Within DFT (r2SCAN), LaMgRhSn2 (P4/nmm) is found to have a color coordinate L* of 77, a redness (a*) of 2, a b* coordinate in CIELAB colour space of 6 and a CIELAB chroma C* of 6.